InPS$_{2}$Se$_{2}$ (C2); DFT (PBEsol); E$_{f}$ -0.31 eV/atom
FeIr3 (P4/mmm); DFT (PBEsol); unit-cell edge length a 3.767 Å; c 3.765 Å
(001) AlNi$_{4}$ surface (Imma), 5.9 Å thick; PBEsol+SOC; DOS near E$_{F}$ (about ±0.2 eV) 1.247 states/eV per atom; highest spin magnetic moment among all atomic sites 0.330 μ_B; maximum absolute local orbital moment 0.039 μ_B
Cl$_{5}$Rb$_{2}$STa (I4mm), Sb$_{\mathrm{S}}$ defect, sublattice concentration 1/4; DFT (r2SCAN); unit-cell edge length a 7.124 Å; c 10.47 Å; average distance from the dopant site to its nearest neighbor 2.640 Å; ΔV$_{atom}$/V$_{atom}$ 2.812 %
AuRh$_{3}$Zn$_{4}$ (Pmmm), Li$_{\mathrm{Zn}}$ defect (next to 4 Au and 4 Rh), sublattice concentration 1/16; DFT (r2SCAN); DOS near E$_{F}$ (about ±0.4 eV) 0.362 states/eV per atom
CoRh, film with its surfaces parallel to the (110) planes, thickness ≈ 9 Å, indexed as {100} in the underlying cubic cell, Ni substituted for the outermost Co; DFT (r2SCAN) (remark: doubtful); electron work function 4.75 eV
TiIrCuAl (F-43m); r2SCAN+D3(BJ)-ATM; DOS near E$_{F}$ (about ±0.2 eV) 0.775 states/eV per atom; average Fermi velocity 2.955 10⁵ m/s
(11$\bar{2}$0) C$_{2}$Ga$_{2}$Mo$_{3}$Ti surface (P3m1), 6.1 Å thick; DFT (r2SCAN); DOS near E$_{F}$ (about ±0.2 eV) 0.708 states/eV per atom